{"formula": "SrCaHf₂N₄", "sg": "No. 99", "case": "+1.6% biaxial strain in the (001) plane, other dimensions held", "xc": "DFT-r2SCAN", "energy relative to the unstrained cell [meV/atom]": 7.395, "mean in-plane stress, positive in tension [GPa]": 4.424}
{"formula": "Ca₂HgF₆", "sg": "No. 71", "case": "+1.2% biaxial strain in the (001) plane", "xc": "DFT-r2SCAN", "energy relative to the unstrained cell [meV/atom]": 1.631, "mean in-plane stress, positive in tension [GPa]": 1.565}
{"formula": "Mg₃HgSe₄", "sg": "No. 215", "case": "+2.4% biaxial strain in the (111) plane, other dimensions held", "xc": "PET-MAD-S 1.6 (machine-learned potential)", "energy relative to the unstrained cell [meV/atom]": 10.31, "mean in-plane stress, positive in tension [GPa]": 2.420}
{"formula": "SrCO3", "sg": "R3m", "case": "+1% uniaxial strain along [1-100]", "xc": "MACE-MPA-0 (machine-learned potential)", "energy relative to the unstrained cell [meV/atom]": 0.428, "uniaxial stress, positive in tension [GPa]": 1.005}
{"formula": "ScInN2", "sg": "Pmmn", "case": "-1% uniaxial strain along [001]", "xc": "OFR2", "energy relative to the unstrained cell [meV/atom]": 1.190, "uniaxial stress, positive in tension [GPa]": -3.073}
{"formula": "thorium nitride bromide", "sg": "No. 129", "case": "-0.5% biaxial strain in the (001) plane", "xc": "DFT (LDA)", "remark": "doubtful: it relaxed to a cell whose proportions differ from the given one's by over 8%", "energy relative to the unstrained cell [meV/atom]": 0.533, "mean in-plane stress, positive in tension [GPa]": -0.850}
{"formula": "Ag₂AlBS₄", "sg": "No. 82", "case": "-0.75% biaxial strain in the (001) plane", "xc": "optB88-vdW", "energy relative to the unstrained cell [meV/atom]": 0.470, "mean in-plane stress, positive in tension [GPa]": -0.527}
{"formula": "cesium hexafluorobromate", "sg": "No. 166", "case": "+1.5% biaxial strain in the (11-20) plane", "xc": "SG4", "energy relative to the unstrained cell [meV/atom]": -0.320, "mean in-plane stress, positive in tension [GPa]": 0.199}
{"formula": "Al₅As₂Sb₃", "sg": "No. 119", "case": "+1% biaxial strain in the (001) plane", "xc": "PET-OMAD-S+D3(BJ) (machine-learned potential)", "energy relative to the unstrained cell [meV/atom]": 1.326, "mean in-plane stress, positive in tension [GPa]": 0.820}
{"formula": "chalcopyrite zinc tin nitride", "case": "-0.5% biaxial strain in the (001) plane", "xc": "PET-MAD-S 1.6 (machine-learned potential)", "energy relative to the unstrained cell [meV/atom]": 0.345, "mean in-plane stress, positive in tension [GPa]": -0.827}
{"formula": "Hg₂ZnSeTe₂", "sg": "No. 44", "case": "-3.6% uniaxial strain along [100], other dimensions held", "xc": "Stillinger-Weber (force field)", "energy relative to the unstrained cell [meV/atom]": 7.191, "uniaxial stress, positive in tension [GPa]": -2.258}
{"formula": "Cd₂HgZn₃S₆", "sg": "No. 156", "case": "-2% biaxial strain in the (10-10) plane", "xc": "DFT-PBEsol", "energy relative to the unstrained cell [meV/atom]": 5.806, "mean in-plane stress, positive in tension [GPa]": -2.111}
{"formula": "hexagonal zinc telluride", "sg": "No. 186", "case": "+1.5% biaxial strain in the (10-10) plane, other dimensions held", "xc": "r2SCAN+D3(BJ)", "energy relative to the unstrained cell [meV/atom]": 4.705, "mean in-plane stress, positive in tension [GPa]": 1.733}
{"formula": "Sb₂Se₂Te", "sg": "No. 166", "case": "-3% uniaxial strain along [0001], other dimensions held", "xc": "DFT (LDA)", "energy relative to the unstrained cell [meV/atom]": 5.637, "uniaxial stress, positive in tension [GPa]": -2.291}
{"formula": "Ga₅N₂As₂Sb", "sg": "No. 160", "case": "+1% biaxial strain in the (0001) plane", "xc": "DFT-r2SCAN", "energy relative to the unstrained cell [meV/atom]": 1.978, "mean in-plane stress, positive in tension [GPa]": 1.650}
{"formula": "Mg₃Zn₂S₃Se₂", "sg": "No. 160", "case": "-1.5% uniaxial strain along [1-100]", "xc": "DFT-PBEsol", "energy relative to the unstrained cell [meV/atom]": 0.973, "uniaxial stress, positive in tension [GPa]": -0.912}